Relaxed structures from a DFT study of an adatom of N on free-standing monolayer 1T-HfSe2

They can include metastable forms and reference structures, such as a clean host or a free molecule. Learned potentials proposed many of the starting structures, and made any amorphous part.

A slab (Hf36NSe72, charge +2, net moment 1 μB), relaxed in r2SCAN+rVV10:
109
Lattice="22.5286 0 0 -11.2643 19.5103 0 0 0 19" pbc="T T F"
Se 1.975 1.139 7.093
Se 16.8 1.139 7.097
Se 20.651 1.053 7.144
Se 0.017 4.345 7.146
Se 18.757 4.345 7.147
Se 9.387 13.979 7.095
Se 5.634 14.073 7.149
Se 13.142 14.071 7.148
Se -7.492 17.353 7.147
Se 3.74 17.353 7.149
Se 7.538 17.359 7.149
Se 11.239 17.357 7.143
Se 5.659 1.1 7.182
Se 9.387 1.098 7.196
Se 13.116 1.099 7.182
Se 7.519 4.341 7.211
Se 11.255 4.341 7.211
Se 3.782 4.35 7.182
Se 14.992 4.351 7.182
Se -1.877 7.591 7.154
Se 1.891 7.588 7.174
Se 5.644 7.58 7.197
Se 9.387 7.576 7.212
Se 13.13 7.58 7.196
Se 16.883 7.588 7.175
Se -3.757 10.838 7.164
Se 0.003 10.838 7.163
Se 3.762 10.828 7.175
Se 7.51 10.808 7.184
Se 11.264 10.808 7.183
Se 15.013 10.828 7.176
Se -5.628 14.089 7.155
Se -1.877 14.093 7.164
Se 1.875 14.089 7.155
Se -3.747 17.353 7.175
Se -0.006 17.354 7.175
Hf 0.163 0.094 8.56
Hf 18.611 0.096 8.565
Hf 9.389 16.069 8.563
Hf 7.526 0 8.749
Hf 11.248 0 8.75
Hf -1.877 3.264 8.671
Hf 1.907 3.306 8.73
Hf 16.867 3.306 8.731
Hf -3.749 6.516 8.711
Hf -0.005 6.516 8.711
Hf 15.012 6.518 8.75
Hf -5.626 9.758 8.728
Hf -1.877 9.761 8.721
Hf 1.873 9.758 8.728
Hf -7.495 13.005 8.713
Hf -3.75 13.004 8.722
Hf -0.005 13.004 8.721
Hf 3.741 13.005 8.712
Hf 7.477 12.955 8.734
Hf 11.297 12.954 8.732
Hf -5.624 16.248 8.712
Hf 1.869 16.248 8.712
Hf -9.376 16.253 8.671
Hf -1.877 16.252 8.728
Hf 5.622 16.253 8.675
Hf -7.448 19.508 8.732
Hf 3.693 19.508 8.733
Hf 5.648 3.26 8.766
Hf 9.387 3.257 8.778
Hf 13.126 3.261 8.766
Hf 3.763 6.518 8.75
Hf 7.514 6.501 8.779
Hf 11.261 6.501 8.778
Hf 5.624 9.741 8.751
Hf 9.387 9.737 8.767
Hf 13.151 9.741 8.75
Se 9.388 18.426 10.127
Se 0.001 2.141 10.222
Se 18.773 2.144 10.225
Se 7.534 15.186 10.224
Se 11.243 15.186 10.224
Se -9.409 18.441 10.222
Se 5.653 18.441 10.225
Se 3.749 2.165 10.288
Se 7.508 2.158 10.323
Se 11.266 2.159 10.323
Se 15.025 2.165 10.289
Se -1.877 5.4 10.26
Se 1.864 5.423 10.295
Se 5.623 5.423 10.323
Se 9.387 5.419 10.339
Se 13.151 5.423 10.323
Se 16.91 5.424 10.295
Se -3.748 8.668 10.281
Se -0.005 8.668 10.281
Se 3.744 8.677 10.307
Se 7.502 8.677 10.324
Se 11.272 8.676 10.324
Se 15.03 8.677 10.307
Se -5.631 11.929 10.282
Se -1.877 11.923 10.283
Se 1.878 11.929 10.282
Se 5.621 11.932 10.296
Se 9.388 11.929 10.289
Se 13.152 11.931 10.295
Se -7.525 15.184 10.261
Se -3.76 15.171 10.282
Se 0.006 15.171 10.282
Se 3.771 15.184 10.262
Se -5.634 18.413 10.295
Se -1.877 18.414 10.307
Se 1.879 18.412 10.296
N 9.419 18.436 11.907

A slab (Hf36NSe72, charge +1), relaxed in r2SCAN+rVV10:
109
Lattice="22.5286 0 0 -11.2643 19.5103 0 0 0 19" pbc="T T F"
Se 16.824 1.123 7.721
Se 18.705 4.385 7.724
Se 1.908 1.103 7.832
Se 5.666 1.116 7.828
Se 9.394 1.11 7.821
Se 13.12 1.099 7.794
Se 20.708 1.053 7.812
Se 11.22 4.369 7.844
Se 14.951 4.379 7.775
Se -1.861 7.579 7.819
Se 13.093 7.612 7.849
Se 16.874 7.603 7.802
Se -3.741 10.82 7.813
Se 0.033 10.818 7.85
Se 15.003 10.821 7.831
Se 13.133 14.045 7.834
Se -5.614 14.062 7.791
Se -1.844 14.071 7.808
Se 1.912 14.072 7.845
Se -7.473 17.322 7.764
Se -3.722 17.341 7.786
Se 0.023 17.34 7.805
Se 3.773 17.334 7.811
Se 7.554 17.339 7.848
Se 11.265 17.307 7.832
Se 0.026 4.303 7.851
Se 3.762 4.339 7.905
Se 7.483 4.363 7.903
Se 1.908 7.564 7.907
Se 9.349 7.611 7.923
Se 3.781 10.824 7.919
Se 11.231 10.85 7.908
Se 5.67 14.076 7.904
Se 9.391 14.083 7.906
Se 5.614 7.584 7.953
Se 7.505 10.858 7.954
Hf 18.684 0.086 9.22
Hf 20.532 3.29 9.221
Hf 14.978 0.008 9.342
Hf 16.826 3.293 9.302
Hf -9.321 16.226 9.345
Hf -5.587 16.233 9.328
Hf -7.448 19.471 9.344
Hf 11.256 -0.001 9.361
Hf 1.95 3.241 9.384
Hf 9.388 3.255 9.417
Hf 13.111 3.266 9.363
Hf -0.019 6.486 9.399
Hf 11.247 6.514 9.439
Hf 14.992 6.524 9.369
Hf 18.746 6.536 9.35
Hf -1.869 9.749 9.381
Hf 1.872 9.75 9.446
Hf -5.634 9.764 9.372
Hf 13.141 9.754 9.425
Hf -7.484 12.997 9.368
Hf -3.732 12.993 9.356
Hf 0.012 13.001 9.393
Hf 3.758 13.016 9.443
Hf -1.853 16.248 9.35
Hf 9.433 16.202 9.383
Hf 1.887 16.255 9.373
Hf 5.639 16.286 9.394
Hf -11.154 19.448 9.358
Hf -3.733 19.495 9.36
Hf 5.663 3.234 9.471
Hf 3.752 6.511 9.52
Hf 7.506 6.504 9.501
Hf 5.632 9.756 9.508
Hf 9.386 9.759 9.503
Hf 7.501 13.007 9.519
Hf 11.296 12.99 9.476
Se 18.705 2.208 10.83
Se 11.271 2.157 10.94
Se 15.009 2.183 10.889
Se -1.921 5.372 10.893
Se 13.149 5.414 10.946
Se 16.878 5.419 10.894
Se -3.756 8.656 10.929
Se 15.031 8.671 10.949
Se -5.607 11.919 10.927
Se -1.873 11.915 10.935
Se -7.459 15.16 10.911
Se -3.734 15.166 10.905
Se 0.011 15.18 10.93
Se -9.235 18.34 10.904
Se -5.592 18.394 10.907
Se -1.859 18.41 10.919
Se 1.89 18.437 10.919
Se 5.651 18.489 10.888
Se 3.737 2.116 10.965
Se 7.524 2.126 10.975
Se 1.815 5.337 10.998
Se 5.626 5.39 11.044
Se 9.399 5.4 11.01
Se -0.024 8.645 10.966
Se 11.286 8.67 11.013
Se 1.871 11.929 10.984
Se 9.408 11.945 11.046
Se 13.186 11.933 10.983
Se 3.766 15.212 10.96
Se 11.3 15.219 10.967
Se 7.549 15.273 10.996
Se -0.287 2.199 11.101
Se 3.729 8.667 11.052
Se 7.508 8.672 11.06
Se 5.624 11.95 11.051
Se 9.219 18.663 11.101
N 22.049 0.28 11.279

A slab (Hf36NSe72, charge +1), relaxed in r2SCAN+rVV10:
109
Lattice="22.5286 0 0 -11.2643 19.5103 0 0 0 19" pbc="T T F"
Se 9.375 14.008 7.726
Se 13.14 14.008 7.723
Se 1.903 1.103 7.828
Se 20.614 1.103 7.83
Se -0.006 4.379 7.76
Se 3.796 4.353 7.83
Se 18.722 4.351 7.832
Se -1.901 7.618 7.786
Se 1.889 7.619 7.787
Se 5.655 7.584 7.832
Se 16.862 7.583 7.83
Se 7.506 10.814 7.806
Se 11.258 10.758 7.784
Se 15.011 10.812 7.802
Se -3.772 10.861 7.807
Se -0.005 10.88 7.805
Se 3.762 10.863 7.811
Se -5.64 14.111 7.811
Se -1.884 14.133 7.843
Se 1.875 14.133 7.847
Se 5.628 14.111 7.818
Se -7.534 17.384 7.845
Se 11.257 17.408 7.812
Se 5.633 1.093 7.903
Se 16.884 1.093 7.908
Se 7.515 4.304 7.912
Se 11.259 4.295 7.935
Se 15.003 4.303 7.914
Se 9.388 7.534 7.859
Se 13.129 7.534 7.858
Se -3.765 17.385 7.902
Se -0.004 17.377 7.919
Se 3.756 17.385 7.908
Se 7.521 17.383 7.85
Se 9.37 1.075 7.957
Se 13.15 1.075 7.96
Hf 9.409 16.139 9.223
Hf 13.107 16.139 9.219
Hf -1.879 3.326 9.342
Hf 1.867 3.327 9.34
Hf -0.006 6.558 9.323
Hf -1.885 9.784 9.349
Hf 11.258 12.927 9.306
Hf 15.027 12.968 9.346
Hf -0.005 0.129 9.356
Hf 3.777 0.07 9.379
Hf 18.741 0.07 9.383
Hf -3.757 6.531 9.364
Hf 3.745 6.531 9.364
Hf 7.506 6.505 9.431
Hf 15.011 6.505 9.43
Hf 5.621 9.75 9.373
Hf 9.378 9.723 9.377
Hf 13.139 9.723 9.375
Hf 1.873 9.784 9.351
Hf 16.896 9.75 9.369
Hf -3.762 13.019 9.373
Hf -0.006 13.024 9.389
Hf 3.751 13.019 9.38
Hf 7.49 12.967 9.352
Hf -5.665 16.252 9.39
Hf -1.892 16.259 9.441
Hf 1.881 16.259 9.445
Hf 5.653 16.252 9.399
Hf 11.259 0.001 9.511
Hf 9.379 3.25 9.511
Hf 13.139 3.25 9.513
Hf 5.625 3.289 9.475
Hf 16.892 3.289 9.479
Hf 11.259 6.484 9.455
Hf -3.756 19.505 9.519
Hf 3.745 19.505 9.525
Se 11.26 15.098 10.831
Se -0.005 2.346 10.901
Se -1.871 5.472 10.906
Se 1.86 5.472 10.906
Se -3.752 8.698 10.922
Se -0.006 8.695 10.901
Se 3.74 8.697 10.925
Se -5.651 11.933 10.923
Se -1.891 11.933 10.929
Se 1.877 11.933 10.932
Se 5.64 11.932 10.929
Se 9.391 11.912 10.899
Se 13.129 11.912 10.896
Se -7.577 15.164 10.888
Se 7.568 15.164 10.894
Se 3.692 2.178 10.962
Se 7.472 2.176 11.048
Se 18.826 2.178 10.966
Se 9.369 5.44 11.023
Se 13.148 5.441 11.024
Se 5.593 5.453 10.983
Se 16.924 5.455 10.984
Se 7.496 8.685 10.954
Se 11.259 8.684 10.958
Se 15.022 8.686 10.952
Se -3.798 15.169 10.959
Se -0.007 15.168 10.982
Se 3.785 15.169 10.965
Se -5.743 18.413 10.993
Se 5.732 18.415 10.999
Se 11.258 2.166 11.068
Se 15.045 2.177 11.052
Se -9.51 18.164 11.1
Se 9.501 18.165 11.102
Se -1.903 18.406 11.051
Se 1.89 18.407 11.054
N 11.26 18.959 11.277

A slab (Hf36NSe72, net moment 1 μB), relaxed in r2SCAN+rVV10:
109
Lattice="22.5286 0 0 -11.2643 19.5103 0 0 0 19" pbc="T T F"
Se 1.877 14.091 7.546
Se 5.624 1.08 7.619
Se 9.384 1.087 7.576
Se 13.143 1.093 7.57
Se 16.883 1.112 7.577
Se -0.003 4.318 7.636
Se 3.748 4.33 7.618
Se 7.502 4.332 7.587
Se 11.267 4.339 7.577
Se 15.032 4.334 7.592
Se 18.794 4.321 7.628
Se -1.867 7.579 7.586
Se 1.876 7.575 7.585
Se 5.634 7.584 7.576
Se 9.391 7.588 7.578
Se 13.145 7.59 7.579
Se 16.901 7.585 7.583
Se -3.752 10.841 7.568
Se 0.001 10.835 7.561
Se 3.756 10.831 7.558
Se 7.518 10.836 7.571
Se 15.019 10.845 7.584
Se 11.27 10.851 7.593
Se -5.634 14.104 7.587
Se -1.881 14.094 7.561
Se 5.641 14.085 7.557
Se 9.404 14.065 7.579
Se 13.139 14.116 7.631
Se -7.527 17.348 7.637
Se -3.767 17.347 7.585
Se -0.006 17.348 7.558
Se 3.754 17.353 7.557
Se 7.531 17.354 7.606
Se 20.724 1.034 7.777
Se 1.828 1.055 7.768
Se 11.258 17.43 7.779
Hf 11.244 0.002 9.121
Hf 18.69 0.058 9.101
Hf 9.385 3.251 9.134
Hf 13.137 3.256 9.139
Hf -3.741 6.51 9.141
Hf 7.508 6.502 9.134
Hf 11.261 6.501 9.137
Hf 15.019 6.514 9.137
Hf 5.623 9.736 9.122
Hf 9.388 9.748 9.14
Hf 13.151 9.75 9.138
Hf -5.623 9.76 9.127
Hf -1.874 9.756 9.126
Hf 1.88 9.756 9.122
Hf -7.497 13.016 9.142
Hf -3.753 13.01 9.127
Hf -0.004 13.004 9.109
Hf 3.748 13.007 9.103
Hf 7.485 12.973 9.135
Hf 9.395 16.157 9.103
Hf -1.875 16.26 9.123
Hf 1.874 16.252 9.103
Hf 5.63 16.258 9.111
Hf 3.713 19.506 9.134
Hf 3.74 0.011 9.208
Hf 7.494 0.001 9.151
Hf 1.88 3.234 9.208
Hf -1.861 3.264 9.232
Hf 5.635 3.253 9.168
Hf 16.89 3.285 9.184
Hf 0.013 6.505 9.164
Hf 3.748 6.49 9.151
Hf 11.29 12.984 9.186
Hf -9.368 16.267 9.234
Hf -5.624 16.269 9.165
Hf 11.214 19.482 9.55
Se 18.743 2.149 10.741
Se 7.528 2.171 10.707
Se 11.265 2.164 10.688
Se 15.003 2.162 10.697
Se 5.644 5.434 10.707
Se 9.391 5.422 10.691
Se 13.143 5.423 10.692
Se 16.895 5.438 10.714
Se -1.887 5.468 10.738
Se 1.894 5.469 10.734
Se -3.75 8.686 10.69
Se 0.004 8.693 10.692
Se 3.759 8.693 10.689
Se 7.506 8.673 10.688
Se 11.268 8.67 10.693
Se 15.026 8.675 10.694
Se -5.617 11.919 10.691
Se -1.867 11.928 10.677
Se 1.879 11.931 10.668
Se 5.62 11.926 10.68
Se 9.373 11.911 10.699
Se 13.158 11.912 10.715
Se -7.472 15.142 10.739
Se -3.733 15.167 10.693
Se 0.008 15.173 10.668
Se 3.747 15.17 10.662
Se 7.484 15.157 10.686
Se 11.233 15.157 10.743
Se -5.58 18.416 10.734
Se -1.856 18.42 10.689
Se 1.874 18.415 10.679
Se 5.605 18.414 10.685
Se 3.788 2.187 10.761
Se 0.014 2.353 10.851
Se -9.219 18.347 10.852
Se 9.049 18.232 11
N 10.579 19.111 11.454

A slab (Hf36NSe72, net moment 1 μB), relaxed in r2SCAN+rVV10:
109
Lattice="22.5286 0 0 -11.2643 19.5103 0 0 0 19" pbc="T T F"
Se 1.94 1.12 7.437
Se 5.662 1.085 7.517
Se 20.527 1.117 7.537
Se -0.024 4.352 7.541
Se 3.771 4.36 7.518
Se 11.232 17.218 7.538
Se -7.507 17.313 7.542
Se 9.409 1.084 7.575
Se 13.165 1.08 7.632
Se 11.297 4.345 7.61
Se 18.743 4.337 7.638
Se 7.539 4.353 7.551
Se -1.904 7.589 7.614
Se 1.87 7.603 7.57
Se 5.643 7.607 7.576
Se 9.411 7.611 7.61
Se -3.77 10.83 7.633
Se -0.012 10.84 7.614
Se 3.753 10.856 7.614
Se 7.518 10.86 7.634
Se -5.643 14.066 7.614
Se -1.882 14.079 7.614
Se 1.88 14.092 7.643
Se 13.128 14.062 7.639
Se -3.745 17.327 7.57
Se 0.014 17.332 7.613
Se 15.052 4.321 7.661
Se 13.162 7.599 7.65
Se 16.893 7.586 7.654
Se 15.016 10.837 7.654
Se 11.268 10.874 7.662
Se 5.625 14.122 7.686
Se 3.779 17.32 7.685
Se 17.003 1.014 7.764
Se 9.381 14.218 7.765
Se 7.499 17.336 7.825
Hf 11.203 19.475 8.891
Hf 3.733 0.006 9.045
Hf 1.873 3.229 9.045
Hf 7.509 0.003 9.105
Hf -1.856 3.225 9.126
Hf 5.633 3.251 9.065
Hf 9.394 3.25 9.126
Hf 0.003 6.494 9.13
Hf 3.758 6.501 9.106
Hf 7.512 6.509 9.127
Hf -9.399 16.29 9.126
Hf -5.638 16.264 9.13
Hf 13.157 3.242 9.187
Hf 16.923 3.195 9.225
Hf 11.272 6.508 9.175
Hf 15.031 6.49 9.215
Hf 18.775 6.482 9.207
Hf -1.88 9.748 9.178
Hf 1.879 9.75 9.156
Hf 5.639 9.771 9.161
Hf 9.386 9.773 9.188
Hf 13.137 9.771 9.215
Hf 16.892 9.752 9.214
Hf -3.761 13.007 9.179
Hf 0 13.006 9.179
Hf 3.76 13.001 9.21
Hf 7.53 13.049 9.207
Hf 15.002 13.018 9.208
Hf 11.229 13.057 9.226
Hf -1.881 16.261 9.156
Hf 1.875 16.265 9.209
Hf 0.017 19.507 9.16
Hf 3.801 19.507 9.206
Hf 5.622 16.253 9.33
Hf 9.397 16.478 9.495
Hf 7.705 19.409 9.494
N 9.681 18.596 9.937
Se 0.038 2.102 10.592
Se 3.753 2.166 10.614
Se 1.891 5.387 10.645
Se -9.424 18.492 10.592
Se -5.653 18.454 10.645
Se 7.493 2.174 10.658
Se 11.247 2.17 10.715
Se -1.84 5.404 10.708
Se 5.63 5.401 10.658
Se 9.374 5.411 10.699
Se 13.133 5.415 10.75
Se 3.752 8.645 10.695
Se 0.008 8.651 10.711
Se 7.503 8.654 10.716
Se -1.883 11.919 10.734
Se 1.858 11.898 10.737
Se -7.504 15.214 10.709
Se -3.767 15.191 10.711
Se -0.031 15.17 10.737
Se -1.901 18.436 10.694
Se 1.838 18.43 10.75
Se 15.012 2.172 10.774
Se 18.85 2.209 10.81
Se 16.907 5.415 10.772
Se -3.744 8.67 10.754
Se 11.256 8.665 10.75
Se 15.018 8.67 10.77
Se -5.628 11.932 10.754
Se 5.616 11.887 10.751
Se 9.387 11.915 10.775
Se 13.143 11.934 10.772
Se 3.691 15.138 10.804
Se 11.339 15.22 10.811
Se 7.443 15.08 10.859
Se 5.517 18.417 10.859
Se 8.875 18.13 11.563

A slab (Hf36NSe72, net moment 1 μB), relaxed in r2SCAN+rVV10:
109
Lattice="22.5286 0 0 -11.2643 19.5103 0 0 0 19" pbc="T T F"
Se 1.882 14.099 7.548
Se 5.629 1.089 7.616
Se 9.389 1.096 7.577
Se 13.146 1.101 7.572
Se 16.885 1.12 7.577
Se 0 4.326 7.633
Se 3.753 4.34 7.617
Se 7.507 4.341 7.589
Se 11.27 4.348 7.58
Se 15.035 4.343 7.593
Se 18.797 4.329 7.628
Se -1.864 7.587 7.584
Se 1.88 7.583 7.584
Se 5.638 7.593 7.579
Se 9.394 7.597 7.582
Se 13.147 7.598 7.582
Se 16.904 7.593 7.583
Se -3.749 10.849 7.568
Se 0.005 10.843 7.56
Se 3.761 10.839 7.561
Se 7.522 10.843 7.576
Se 11.272 10.859 7.598
Se 15.021 10.852 7.586
Se -5.631 14.111 7.586
Se -1.877 14.102 7.561
Se 5.645 14.092 7.561
Se 9.407 14.07 7.581
Se 13.141 14.122 7.632
Se -7.523 17.356 7.635
Se -3.763 17.355 7.585
Se -0.002 17.356 7.559
Se 3.757 17.36 7.558
Se 7.533 17.361 7.605
Se 20.727 1.042 7.775
Se 1.831 1.063 7.764
Se 11.261 17.437 7.777
Hf 11.248 0.009 9.123
Hf 14.981 0.003 9.136
Hf 18.694 0.066 9.099
Hf 9.389 3.259 9.136
Hf 13.14 3.264 9.141
Hf -3.737 6.517 9.139
Hf 7.512 6.511 9.138
Hf 11.265 6.509 9.142
Hf 15.023 6.522 9.139
Hf 5.626 9.744 9.126
Hf -5.62 9.768 9.127
Hf -1.87 9.763 9.125
Hf 1.883 9.764 9.123
Hf 9.392 9.757 9.146
Hf 13.154 9.758 9.142
Hf -7.494 13.024 9.143
Hf -3.749 13.018 9.126
Hf -0.001 13.012 9.11
Hf 3.751 13.016 9.107
Hf 7.488 12.981 9.141
Hf 9.399 16.165 9.1
Hf -1.871 16.268 9.123
Hf 1.878 16.26 9.105
Hf 5.634 16.265 9.113
Hf 3.744 0.019 9.204
Hf 7.499 0.008 9.151
Hf 1.883 3.241 9.204
Hf -1.857 3.271 9.23
Hf 5.638 3.261 9.167
Hf 16.893 3.293 9.184
Hf 0.017 6.513 9.162
Hf 3.751 6.498 9.151
Hf 11.294 12.993 9.19
Hf -9.365 16.276 9.233
Hf -5.621 16.277 9.164
Hf 11.217 19.489 9.548
Se 7.531 2.179 10.707
Se 11.268 2.172 10.69
Se 15.007 2.17 10.699
Se 18.747 2.157 10.74
Se 5.646 5.441 10.708
Se 9.394 5.429 10.695
Se 13.147 5.431 10.695
Se 16.9 5.446 10.714
Se -1.883 5.475 10.736
Se 1.897 5.477 10.732
Se -3.746 8.694 10.689
Se 0.006 8.7 10.692
Se 3.761 8.7 10.691
Se 7.509 8.68 10.693
Se 11.272 8.678 10.698
Se 15.031 8.683 10.696
Se -5.613 11.927 10.691
Se -1.864 11.936 10.677
Se 1.881 11.938 10.669
Se 5.622 11.934 10.684
Se 9.377 11.92 10.704
Se 13.162 11.921 10.718
Se -7.469 15.151 10.739
Se -3.731 15.175 10.692
Se 0.01 15.18 10.669
Se 3.75 15.178 10.665
Se 7.489 15.167 10.687
Se 11.236 15.168 10.743
Se -5.578 18.425 10.732
Se -1.854 18.427 10.689
Se 1.877 18.423 10.681
Se 5.609 18.423 10.685
Se 3.791 2.195 10.758
Se 0.018 2.361 10.848
Se -9.215 18.356 10.849
Se 9.054 18.24 10.997
N 10.583 19.121 11.452

A slab (Hf36NSe72, charge +1), relaxed in HSE06:
109
Lattice="22.623 0 0 -11.3115 19.5921 0 0 0 19" pbc="T T F"
Se -0.001 4.4 7.788
Se -1.903 7.654 7.818
Se 1.902 7.654 7.818
Se 11.311 10.793 7.804
Se -3.78 10.91 7.846
Se 0 10.929 7.845
Se 3.78 10.911 7.846
Se 7.54 10.858 7.832
Se 15.083 10.857 7.832
Se 9.418 14.061 7.755
Se 13.205 14.06 7.754
Se 1.929 1.107 7.863
Se 5.667 1.093 7.946
Se 16.954 1.094 7.947
Se 20.693 1.108 7.864
Se 7.552 4.315 7.945
Se 15.071 4.314 7.946
Se 3.821 4.371 7.862
Se 18.801 4.371 7.863
Se 5.683 7.615 7.859
Se 9.431 7.559 7.881
Se 13.192 7.559 7.881
Se 16.939 7.615 7.859
Se -5.655 14.171 7.857
Se -1.887 14.193 7.893
Se 1.886 14.193 7.893
Se 5.655 14.172 7.857
Se -7.561 17.455 7.894
Se 7.561 17.456 7.895
Se 11.311 17.48 7.859
Se 9.413 1.072 8.002
Se 13.209 1.072 8.003
Se 11.311 4.304 7.966
Se 0 17.445 7.97
Se -3.775 17.455 7.954
Se 3.775 17.455 7.955
Hf 11.311 12.974 9.327
Hf 9.456 16.197 9.263
Hf 13.167 16.197 9.262
Hf 0 0.148 9.382
Hf 3.807 0.075 9.422
Hf 18.814 0.076 9.422
Hf -1.881 3.348 9.372
Hf 1.88 3.347 9.37
Hf -3.767 6.561 9.395
Hf 0 6.589 9.354
Hf 3.767 6.56 9.394
Hf -5.65 9.789 9.402
Hf -1.888 9.827 9.389
Hf 1.887 9.826 9.388
Hf 5.649 9.789 9.402
Hf 9.423 9.76 9.399
Hf 13.199 9.76 9.399
Hf 7.528 13.016 9.385
Hf 15.095 13.016 9.384
Hf -3.774 13.073 9.421
Hf 0 13.077 9.438
Hf 3.773 13.073 9.421
Hf -5.686 16.319 9.441
Hf 5.686 16.319 9.442
Hf 5.656 3.306 9.514
Hf 9.423 3.261 9.548
Hf 13.199 3.261 9.549
Hf 16.966 3.307 9.515
Hf 7.544 6.532 9.457
Hf 11.311 6.507 9.478
Hf 15.078 6.532 9.458
Hf -1.895 16.324 9.495
Hf 1.895 16.324 9.496
Hf -3.764 19.584 9.571
Hf -0.001 19.59 9.559
Hf 3.763 19.584 9.571
Se 0 2.361 10.93
Se -1.874 5.498 10.939
Se 1.874 5.497 10.938
Se 0 8.729 10.938
Se 9.436 11.951 10.926
Se 13.186 11.951 10.925
Se 11.312 15.136 10.865
Se -7.608 15.22 10.933
Se 7.608 15.221 10.934
Se 3.71 2.19 11
Se 18.912 2.19 11.001
Se 5.622 5.479 11.016
Se 17 5.479 11.017
Se -3.764 8.732 10.958
Se 3.763 8.731 10.958
Se 7.535 8.718 10.981
Se 11.311 8.716 10.982
Se 15.088 8.718 10.981
Se -5.672 11.976 10.964
Se -1.893 11.978 10.975
Se 1.893 11.978 10.975
Se 5.672 11.976 10.965
Se -3.811 15.229 11.011
Se 0 15.227 11.035
Se 3.81 15.228 11.012
Se -5.765 18.492 11.044
Se 5.764 18.492 11.044
Se 7.509 2.189 11.091
Se 11.311 2.177 11.109
Se 15.113 2.189 11.092
Se 9.415 5.465 11.053
Se 13.207 5.465 11.054
Se -1.904 18.483 11.104
Se 1.903 18.483 11.105
Se -9.573 18.211 11.164
Se 9.574 18.212 11.164
N 11.313 18.978 11.246

A slab (Hf36NSe72, net moment 1 μB), relaxed in HSE06:
109
Lattice="22.623 0 0 -11.3115 19.5921 0 0 0 19" pbc="T T F"
Se -3.77 10.885 7.539
Se 0.007 10.883 7.545
Se -1.883 14.155 7.543
Se 5.649 1.087 7.603
Se 9.429 1.095 7.577
Se 13.198 1.097 7.58
Se 16.946 1.113 7.577
Se -0.006 4.334 7.612
Se 15.086 4.349 7.588
Se 18.866 4.334 7.609
Se 3.765 4.351 7.605
Se 7.538 4.354 7.591
Se 11.312 4.358 7.588
Se -1.876 7.61 7.557
Se 1.888 7.61 7.57
Se 5.662 7.619 7.584
Se 9.428 7.621 7.593
Se 13.191 7.618 7.578
Se 16.964 7.612 7.56
Se 3.779 10.88 7.566
Se 7.548 10.881 7.589
Se 11.308 10.892 7.598
Se 15.072 10.886 7.564
Se 5.666 14.144 7.576
Se 9.437 14.119 7.587
Se -5.66 14.161 7.559
Se 1.893 14.153 7.551
Se 13.184 14.172 7.618
Se -7.564 17.418 7.614
Se -3.779 17.422 7.567
Se 0.001 17.423 7.56
Se 3.773 17.425 7.572
Se 7.56 17.424 7.619
Se 20.808 1.03 7.773
Se 1.827 1.055 7.754
Se 11.295 17.504 7.78
Hf 7.524 0 9.138
Hf 11.289 0.001 9.129
Hf 18.764 0.064 9.101
Hf 9.422 3.264 9.143
Hf 13.19 3.27 9.149
Hf -3.758 6.537 9.113
Hf 0.012 6.532 9.137
Hf 3.762 6.516 9.144
Hf 7.538 6.528 9.149
Hf 15.08 6.541 9.128
Hf -5.648 9.801 9.099
Hf -1.883 9.796 9.098
Hf 1.886 9.796 9.115
Hf 5.645 9.776 9.138
Hf 13.205 9.789 9.133
Hf -7.529 13.069 9.118
Hf -3.769 13.064 9.098
Hf -0.005 13.059 9.1
Hf 3.763 13.061 9.119
Hf 9.436 16.217 9.111
Hf -5.65 16.336 9.138
Hf -1.885 16.328 9.11
Hf 1.881 16.321 9.114
Hf 5.654 16.326 9.13
Hf 3.726 19.589 9.148
Hf 3.752 0.008 9.186
Hf 1.884 3.245 9.187
Hf -1.869 3.278 9.212
Hf 5.655 3.264 9.158
Hf 16.958 3.302 9.174
Hf 11.306 6.528 9.15
Hf 9.426 9.788 9.159
Hf 7.515 13.025 9.156
Hf 11.338 13.035 9.186
Hf -9.408 16.334 9.222
Hf 11.256 19.561 9.558
Se 3.797 2.193 10.743
Se 7.552 2.175 10.703
Se 11.31 2.172 10.698
Se 15.07 2.176 10.704
Se 18.821 2.167 10.732
Se 9.429 5.442 10.705
Se 13.203 5.449 10.698
Se -1.898 5.493 10.713
Se 1.893 5.49 10.716
Se 5.659 5.451 10.707
Se 16.97 5.466 10.699
Se -3.768 8.722 10.662
Se -0.005 8.726 10.672
Se 3.765 8.724 10.69
Se 7.535 8.707 10.706
Se 11.322 8.707 10.703
Se 15.096 8.714 10.681
Se -5.64 11.967 10.664
Se -1.883 11.974 10.656
Se 1.878 11.976 10.668
Se 5.64 11.973 10.698
Se 9.417 11.962 10.714
Se 13.221 11.962 10.707
Se -7.5 15.203 10.718
Se -3.755 15.226 10.671
Se -0.001 15.232 10.665
Se 3.76 15.234 10.678
Se 7.52 15.223 10.702
Se 11.287 15.218 10.743
Se -5.609 18.488 10.713
Se -1.873 18.492 10.683
Se 1.878 18.492 10.691
Se 5.634 18.498 10.696
Se 0.01 2.367 10.836
Se -9.255 18.422 10.838
Se 9.089 18.313 11.014
N 10.618 19.184 11.461
